Calculated properties

L12 MnPt$_{3}$ (space group Pm$\bar{3}$m), $\mathrm{Ir_{Pt}}$, with 8.33% iridium by HSEsol -> density of electronic states g(E) within roughly 0.4 eV on either side of the Fermi level 0.500 states/eV per atom, spin polarisation near the Fermi level 14.23 %, total magnetic moment per cell 18.67 μ_B, highest spin magnetic moment among all atomic sites 4.265 μ_B
Y$_{3}$CuAl$_{3}$Si$_{2}$ (space group P31m), $\mathrm{Sn_{Al}}$, substitution level 1/9 by HSE12s -> density of electronic states g(E) within roughly 0.4 eV on either side of the Fermi level 0.304 states/eV per atom
CdSnS$_{2}$ (space group P4/mmm), $\mathrm{Ga_{Sn}}$, substitution level 1/8 by SCAN -> density of electronic states g(E) within roughly 0.4 eV on either side of the Fermi level 0.161 states/eV per atom
B2 MnPd (space group Pm-3m), Ag substituting for Mn, 25% Ag by r2SCAN+SOC (remark: not the ground state) -> density of electronic states g(E) within roughly 0.4 eV on either side of the Fermi level 0.349 states/eV per atom, total magnetic moment per cell 14.21 μ_B, highest spin magnetic moment among all atomic sites 4.230 μ_B, max. abs. orbital moment on a single atom 0.020 μ_B
Ag8CuIn5 (space group P3m1), Pt substituting for Ag (site 2 of 8), 12.5% Pt by DFT (LDA) -> density of electronic states g(E) within roughly 0.4 eV on either side of the Fermi level 0.350 states/eV per atom
Ti$_{2}$Co$_{3}$Al$_{3}$ (space group P4mm), $\mathrm{Zn_{Al}}$ (12-fold site), substitution level 1/12 by DFT (LDA) -> density of electronic states g(E) within roughly 0.4 eV on either side of the Fermi level 0.662 states/eV per atom
SrRhAs (space group P63/mmc), Y substituting for Sr, 1 in 8 by AM05 -> density of electronic states g(E) within roughly 0.4 eV on either side of the Fermi level 0.757 states/eV per atom
δ-AuSn, $\mathrm{Ir_{Sn}}$, substitution level 1/16 by DFT-r2SCAN -> density of electronic states g(E) within roughly 0.4 eV on either side of the Fermi level 0.389 states/eV per atom
MgSc$_{2}$Ni (space group P4/mmm), neutral $\mathrm{H_{i}}$, 32-site supercell by HISS -> density of electronic states g(E) within roughly 0.4 eV on either side of the Fermi level 0.491 states/eV per atom
Y$_{3}$Zn$_{4}$Al$_{7}$ (space group P$\bar{1}$), neutral $\mathrm{Va_{Zn}}$ (9-fold site), 28-site supercell by DFT (LDA) -> density of electronic states g(E) within roughly 0.4 eV on either side of the Fermi level 0.406 states/eV per atom
SrMg$_{2}$SnSi (space group I4mm), $\mathrm{Ga_{Sn}}$, substitution level 1/5 by AM05 -> density of electronic states g(E) within roughly 0.4 eV on either side of the Fermi level 0.362 states/eV per atom
V$_{6}$IrAu (space group Pm$\bar{3}$) by r2SCAN+SOC -> density of electronic states g(E) within roughly 0.4 eV on either side of the Fermi level 1.008 states/eV per atom